Calculated properties

HfCd (space group P4/nmm) (DFT-r2SCAN optimised crystal structure) was studied in LAK + Boltzmann transport with a constant mean free path (remark: the same calculation in r2SCAN missed its lab check), where its Hall carrier density at 295 K from the absolute value of the average Hall coefficient equals 1.94 ×10²² cm⁻³ and its μ_Hall/ℓ (T = 295 K, MFP ℓ in nm) equals 1.89 cm2/V·s. BaSb2 (space group P21/m) (at the r2SCAN equilibrium geometry, lattice constants ordered b < a < c) was studied in HSE06 + Boltzmann transport with a constant mean free path (remark: the same calculation in r2SCAN missed its lab check; without dispersion, so weakly bound layers or chains may lie too far apart; its Fermi surface is small, so slight doping could change this greatly; this method found a gap on its coarse mesh, which may be false), where its Hall carrier density at 295 K from the absolute value of the average Hall coefficient equals 0.00603 ×10²² cm⁻³ and its μ_Hall/ℓ (T = 295 K, MFP ℓ in nm) equals 7.98 cm2/V·s. Sr3Ge2N2 (space group P21/m) (at the r2SCAN equilibrium geometry, lattice constants ordered b < a < c) was studied in PBEsol + Boltzmann transport with a constant mean free path (remark: the same calculation in r2SCAN missed its lab check; so anisotropic that a polycrystal's value can lie far from the mean; numerically unsure, as it hardly conducts in one direction), where its Hall carrier density at 295 K from the absolute value of the average Hall coefficient equals 3.41 ×10²² cm⁻³. La3Ni4Ga2 (space group C2/m) (r2SCAN structure, axes b < c < a) was studied in r2SCAN with spin–orbit coupling + Boltzmann transport with a constant mean free path (remark: the same calculation in r2SCAN missed its lab check), where its Hall carrier density at 295 K from the absolute value of the average Hall coefficient equals 4.09 ×10²² cm⁻³ and its μ_Hall/ℓ (T = 295 K, MFP ℓ in nm) equals 0.821 cm2/V·s. Within HSE06 + Boltzmann transport with a constant mean free path, dhcp La (space group P63/mmc) (DFT-r2SCAN optimised crystal structure) (remark: the same calculation in r2SCAN missed its lab check; the structure isn't fully relaxed; the lattice has imaginary phonons at 295 K in one or more functionals) is found to have a Hall carrier density at 295 K from the absolute value of the average Hall coefficient of 4.02 ×10²² cm⁻³ and a μ_Hall/ℓ (T = 295 K, MFP ℓ in nm) of 1.22 cm2/V·s. Within r2SCAN + Boltzmann transport with a constant mean free path, Nb5Ge3 (space group I4/mcm) (r2SCAN structure) (remark: this method missed its lab check; the bands' parts of the mean Hall coefficient nearly cancel, so unequal scattering could change even its sign) is found to have a Hall carrier density at 295 K from the absolute value of the average Hall coefficient of 1.53 ×10²² cm⁻³ and a μ_Hall/ℓ (T = 295 K, MFP ℓ in nm) of 1.86 cm2/V·s. V2GaC (space group P63/mmc) (DFT-r2SCAN optimised crystal structure) was studied in HSE06 + Boltzmann transport with a constant mean free path (remark: the same calculation in r2SCAN missed its lab check), where its Hall carrier density at 295 K from the absolute value of the average Hall coefficient equals 7.05 ×10²² cm⁻³ and its μ_Hall/ℓ (T = 295 K, MFP ℓ in nm) equals 0.734 cm2/V·s. Within LAK + Boltzmann transport with a constant mean free path, BaIr2In9 (space group P6/mmm) (DFT-r2SCAN optimised crystal structure) (remark: the same calculation in r2SCAN missed its lab check) is found to have a Hall carrier density at 295 K from the absolute value of the average Hall coefficient of 0.499 ×10²² cm⁻³ and a μ_Hall/ℓ (T = 295 K, MFP ℓ in nm) of 2.92 cm2/V·s.